Computed values

compound  symmetry  case  functional  remark  result
GaAl7N8  Cm  Ag on Ga's site, an ordered alloy  DD-RSH-CAM  -  distance from the Ag atom to its nearest neighbour, N (charge -1) 2.15 Å; displacement of the Ag atom from the lattice site (charge -1) 0.02 Å; distance from the Ag atom to its nearest neighbour, N (charge -2) 2.23 Å; displacement of the Ag atom from the lattice site (charge -2) 0.10 Å
bixbyite In2O3  Ia-3  complex of Si on the In site and F on the O site, defect charge +2, C1 point symmetry  r²SCAN  -  mean distance from Si to 4 O neighbours (for the defect's Si) 1.690 Å; mean distance from F to 3 In neighbours (for the defect's F) 2.199 Å; net spin moment 0 μB
Al(iPr-amd) adsorbed on Al-terminated Ni2Al3(10-11)  -  iPr-amd: N,N'-diisopropylacetamidinate  r2SCAN+rVV10//rev-vdW-DF2  the same calculation in rev-vdW-DF2 missed its lab check  formation energy (against Al(s), CH4(g), NH3(g) and H2(g)) 5.74 eV
reaction Co(EtCp)2* → Co(cyclo[C(CHCH3)CHCHCHCH])(EtCp)* + H* on Si-terminated CoSi2(111) precovered with 4.0 CH3 per nm²  -  lateral cell area: 1.49 nm²  rev-vdW-DF2  this method missed its lab check on clean surfaces' barriers; includes a transfer of charge that depends on the cell, and is probably overstated  activation barrier from the adsorbed reactant 1.13 eV
ZrSi2  Cmcm  interstitial Ru diffusion, lattice parameters ordered b > a > c  r²SCAN  -  Bader charge of Ru (at the transition state) -1.25 e; magnetic moment of Ru (at the transition state) 0 μB; relaxation volume (at the transition state) 16.2 Å³; shortest Ru-Si distance (at the transition state) 2.28 Å; shortest Ru-Zr distance (at the transition state) 2.80 Å
wurtzite GaN  P63mc  B on Ga's site next to Mg on Ga's site, charge 0, spin 1/2, about C1 symmetry, nucleus: B with 3 N at 1.48 to 1.55 Å, part of the defect, 2.79 Å from the atom with the most spin  HSE  in a test radical the isotropic part was over 25% off the all-electron value  principal ¹¹B hyperfine value (smallest in size) 0.65 MHz; principal ¹¹B hyperfine value (middle in size) -1.31 MHz; principal ¹¹B hyperfine value (largest in size) -1.38 MHz; core-polarization part of the isotropic ¹¹B hyperfine coupling 0.81 MHz
alpha-Al2O3  -  Re on the Al site, charge -1, spin 1/2, about C1 symmetry, nucleus: O with 3 Al at 1.81 to 1.93 Å and 1 Re at 2.09 Å, 2.09 Å from the atom with the most spin  PBEsol on HSE06 geometries  -  isotropic ¹⁷O hyperfine coupling a -1.15 MHz; axial ¹⁷O hyperfine coupling b (A∥ = a + 2b) -6.12 MHz; quadrupole coupling eQVzz/h of ¹⁷O 2.83 MHz; net spin on the atom (in its Voronoi cell) 0.055 electrons
H-terminated 4H-SiC(0001) (one H per surface Si atom)  -  etch step (*C)3Si• + Cl2(g) → (*C)3SiCl + Cl(g) (the dangling bond taking Cl from Cl2), 0.98 nm² slab model  r2SCAN+rVV10  not checked against measurements; on the hexagonally stacked one of this polytype's two terraces  desorption energy of the gaseous product 0.27 eV
the gas-phase abstraction Ga(C2H5)3 + F → Ga(CH3CH)(C2H5)2 + HF  -  -  transition-state theory with Eckart tunneling on ωB97M-V//ωB97X-D3(BJ)  in ωB97M-V at 300 °C it's limited by collisions, so only an upper bound; overstated, as the saddle lies below the reactants; the pair may be trapped as a complex  log10 of the rate constant in cm³ molecule⁻¹ s⁻¹ (100 °C, high-pressure limit) -9.3; log10 of the rate constant in cm³ molecule⁻¹ s⁻¹ (200 °C, high-pressure limit) -9.2; log10 of the rate constant in cm³ molecule⁻¹ s⁻¹ (300 °C, high-pressure limit) -9.2; log10 of the rate constant in cm³ molecule⁻¹ s⁻¹ (400 °C, high-pressure limit) -9.1
thermal atomic layer deposition of Rh on Rh(100) from Rh(acac)(CO)2 and O3, with the metal precursor dosed first  -  doses: 10 Pa for 2 s then 100 Pa for 10 s, with 5 s purges, acac: acetylacetonate  a mean-field microkinetic model on r2SCAN+rVV10//rev-vdW-DF2 (worse than guessing on published processes)  this model missed its lab check; the model has no sink for the precursor's carbon, so any that stays limits growth; saturation is unsure, as dense layers rebuild the surface; no growth of Rh, with solid RhO2 favoured; that may be false, as this functional puts deposition too far uphill; a gap in growth may be false, as a full layer can jam in the model  net Rh growth per cycle (100 °C) 0.00 atoms/nm²
short-circuited W(110)/Pca2_1-Hf0.5Zr0.5O2(001)/W(110) heterostructure  -  8 cation planes thick, ordered alloy, bcc W strained to fit the film, abrupt single-domain model, polarization counted from cubic fluorite, with V in place of all the outermost cations and 1/2 O added for each outermost cation at its top interface  RPBE on r2SCAN+rVV10 geometries  not checked against measurements; sensitive to spin  difference between the polarities in the two interfaces' mean electron barrier (polarized up minus down) 0.03 eV
cubic BAs  F-43m  Ni migration by the interstitial mechanism, path: the lowest for long-range travel, charge 0  HSE  not checked against measurements  isotropic principal value of the saddle's elastic dipole less the ground state's orientation average (positive if it expands the crystal) 1.0 eV
NiSi2  Fm-3m  Mo on the Si site  PBEsol on r2SCAN geometries  not checked against measurements  solution energy (against bulk Mo and bulk Si) 1.32 eV
single Ni adatom at a densely packed step edge of Ta(110)  -  -  transition-state theory on PBEsol  the same calculation in r2SCAN+rVV10 missed its lab check on barriers  rate per path of hopping on the terrace (25 °C) 2900 s⁻¹; rate per path of hopping on the terrace (100 °C) 170000 s⁻¹; rate per path of hopping on the terrace (250 °C) 1.7e+07 s⁻¹; rate per path of hopping on the terrace (400 °C) 2.2e+08 s⁻¹
Ca at the coincidence interface between Cu(111) and bcc Ta(110)  -  one impurity atom per 0.78 nm², near-coincidence match of 14:10 surface cells, in-plane rotation 10.2°, misfit accommodated by straining the tantalum 3.1% and -2.7%  RPBE  the same calculation in r2SCAN missed its lab check; an idealized interface, with no sites tried inside the Ta; the conductor would break within itself first  Rice-Wang change in the work of separation per solute atom (negative if embrittling) (solute on the Ta fracture surface) -1.32 eV
an As vacancy near the interface of pseudomorphic In0.5Al0.5As on In0.5Ga0.5As(001)  -  6.6 Å into the In0.5Ga0.5As from interface 1, at a site bonded to 2 Ga + 2 In  HSE  one site in one model; this method missed its lab check  isotropic In-115 hyperfine coupling of the atom with the most spin (charge state +2) 430.6 MHz
amorphous oxide of In and Ga in the atomic ratio 1:5  -  O atom (bonded to 3 Ga at 1.82 to 2.02 Å), sample 7, generated by quenching, no defect introduced  LAK on r2SCAN geometries  such values missed their lab check; a learned potential made the glass  quadrupole coupling C_Q of ¹⁷O 4.47 MHz
α-quartz SiO2  -  complex of S on the O site and P on the Si site, spin-1/2 center with charge 0 and roughly C1 symmetry  HSE  this charge is never the stable one  net spin on all the O atoms 0.23 electrons; net spin on all the P atoms 0.40 electrons; net spin on all the S atoms 0.35 electrons; net spin on all the Si atoms 0.02 electrons
gas-phase dissociative electron attachment e⁻ + MoCpMe(CO) → MoMe(CO)⁻ + Cp  -  -  CCSD(T)//ωB97X-D3(BJ)  not checked against measurements; some of this molecule's thresholds have a large triples correction; a ground state's spin is unsure  thermochemical threshold energy at 0 K 3.09 eV
gaseous CoCp(PF3)  -  name: (cyclopentadienyl)(trifluorophosphine)cobalt  PBE0-D3(BJ)//ωB97X-D3(BJ)  not checked against measurements  vertical ionization energy 7.51 eV; vertical electron affinity 0.41 eV; adiabatic electron affinity 1.03 eV; anion vertical detachment energy 1.83 eV
HfZrO4  Pc  complex of an O vacancy and Sc on the Hf site, O site, 2 Hf + 1 Zr neighbours at a mean 2.11 Å, net moment 1 μB at charge -2 and 0 μB at charge -3, metastable form at charge -2  HSE  the pair isn't bound at some charges; the host also self-traps holes; such energies were too low in their lab check  vertical emission energy if radiative (hole capture at charge -3) 4.23 eV
beta-Ga2O3  C2/m  complex of Si on the Ga site and Mg on the Ga site, charge +1, spin 1/2, on the Ga site with 4 O at a mean 1.84 Å and the Ga site with 6 O at a mean 2.00 Å, about C1 symmetry, nucleus: Si with 4 O at 1.64 to 1.66 Å, part of the defect, 4.48 Å from the atom with the most spin  r2SCAN on HSE06 geometries  the isotropic part lacks core polarization  isotropic ²⁹Si hyperfine coupling a 0.25 MHz; axial ²⁹Si hyperfine coupling b (A∥ = a + 2b) -0.19 MHz
clean C54 TiSi2(001) surface  -  O atom (bonded to C, and to Si and Ti of the surface; one of 2 alike) of intact adsorbed Mo(CO)6, adsorbate coverage of 0.64 per nm²  RPBE ΔSCF on r2SCAN+rVV10 geometries  not checked against measurements; the thin slab distorts; the surface is metastable, as it has a lower form; at best metastable, as a reacted form is lower  core-level O 1s binding-energy shift (relative to O bonded to C in gaseous hexacarbonylmolybdenum, after adding the adsorbate-free surface's work function) -4.26 eV
reaction Ni(iPr-amd)2* → Ni(CH3CH(CH3)NC(CH2)NCH(CH3)CH3)(iPr-amd)* + H* on Ni/Si-terminated NiSi(111) precovered with 2.6 H per nm²  -  1.54 nm² cell, iPr-amd: N,N'-diisopropylacetamidinate  RPBE//rev-vdW-DF2  the layer rearranges into a higher form than its reference, and a lower one may exist; the barrier may be far too high, as the path may not begin at the reactant's lowest pose  activation barrier from the adsorbed reactant 1.77 eV
slab of Si0.5Ge0.5(100)-(2×1) with one H at each end of every surface dimer  -  recoil ejection of H from the surface, H recoil perpendicular to and away from the surface, site 0.08 Å below the outermost atom, 1 H–Si surface bond, cell area 1.22 nm², 0 K  RPBE on r2SCAN geometries  not checked against measurements  frozen-atom removal energy (to take neutral H far away with every atom frozen) 3.34 eV
Mo(110) with 8.0×10¹⁴ F/cm² on its terrace  -  etch step *MoF5 + *F → MoF6(g) (the Mo is an adatom, and takes F from the terrace), A = 1.12 nm² per surface cell  rev-vdW-DF2//r2SCAN+rVV10  not checked against measurements; a higher saddle may lie on the way; a lower path may exist; the saddle may be that of another motion  activation barrier 1.16 eV; overall barrier (largest rise from any state to a later one, desorption included) 3.82 eV
bare monoclinic HfO2(001)  -  F atom (bonded to Xe) of intact adsorbed XeF2, coverage 0.95 per nm²  PBEsol ΔSCF on r2SCAN+rVV10 geometries  its lab check passed, but had no case like this; the surface is metastable, as it has a lower form; at best metastable, as a reacted form is lower; less sure, as electrons probably drifted into a level that the hole pulls down  core-level F 1s binding energy (from the vacuum level of the adsorbate-free surface, calibrated to one measured line) 690.44 eV
clean c-TaN(100) with a distorted structure  -  N atom (bonded to 2 C and Ta, and to Ta of the surface; N-C 1.47 Å, N-Ta 2.27 Å, N-surface Ta 2.33 Å) of intact adsorbed Ta(NMe2)5, adsorbate coverage of 0.65 per nm²  PBEsol ΔSCF on r2SCAN+rVV10 geometries  not checked against measurements; the thin slab distorts; the surface is metastable, as it has a lower form; partly dissociated, with a bond stretched by over 18%; the slab is probably too thin, so it may be 0.4 eV off  core-level N 1s binding-energy shift (relative to N bonded to 2 C and Ta in gaseous Ta(NMe2)5, a mean over 5 such atoms, after adding the adsorbate-free surface's work function) -0.23 eV
reaction Mo(N(CH3)2)* + H* → Mo* + HN(CH3)2* on Mo/Si-terminated tetragonal MoSi2(110)  -  -  harmonic transition-state theory on r2SCAN+rVV10//rev-vdW-DF2  the same calculation in rev-vdW-DF2 missed its lab check on barriers; the saddle is only one stage's, and another may be higher; DFT didn't follow the whole path  log10 of the forward rate constant in s⁻¹ (200 °C, per site at unit coverages) 1.8; log10 of the forward rate constant in s⁻¹ (300 °C, per site at unit coverages) 3.6; log10 of the forward rate constant in s⁻¹ (400 °C, per site at unit coverages) 4.9; log10 of the backward rate constant in s⁻¹ (300 °C, per site at unit coverages) 9.3
In-Ga-Zn oxide (amorphous, 1:3:6 metal atomic ratio)  -  Zn atom (with a share of the trapped electrons; neighbours O at 1.99, 2.05 and 2.05 Å; nearest metal Zn at 2.51 Å; 4.37 Å from the defect) at interstitial H (charge -1; as a hydroxyl; nearest metals Zn at 2.5 Å, Ga at 2.5 Å, Zn at 2.5 Å, Ga at 2.7 Å and Zn at 3.0 Å)  r²SCAN  not checked against measurements; a learned potential made the glass; metals trap two of the electrons, and in HSE06 such forms are almost never as stable as charge +1; includes a lasting rearrangement of the glass; without the cell's charged background, about 0.2 eV higher per unit of positive charge; with the core hole its sign may differ  initial-state Zn 1s binding-energy shift (relative to its element's mean in the defect-free film) 0.59 eV; initial-state Zn 1s binding-energy shift (relative to the same atom without the defect) 0.72 eV
baddeleyite (ZrO2)  -  complex of Nb on the Zr site and La on the Zr site, charge +1, spin 1/2, about C1 symmetry, nucleus: Nb with 7 O at 1.87 to 2.30 Å, part of the defect, 4.65 Å from the atom with the most spin  PBEsol on HSE06 geometries  not checked against measurements; a lower, rearranged state exists; the sign means little, as η is near 1  quadrupole coupling eQVzz/h of ⁹³Nb -74.6 MHz
gaseous Ti(NH2)(NMe2)  -  name: amido(dimethylamido)titanium  binary-encounter-Bethe (BEB) theory on G0W0 levels//ωB97X-D3(BJ)  not checked against measurements; a structure keeps a stray imaginary mode  total electron-impact ionization cross section at 8 eV 0.360 Å²; total electron-impact ionization cross section at 10 eV 1.22 Å²; total electron-impact ionization cross section at 12 eV 2.30 Å²; total electron-impact ionization cross section at 15 eV 4.15 Å²; total electron-impact ionization cross section at 20 eV 7.66 Å²; total electron-impact ionization cross section at 30 eV 12.4 Å²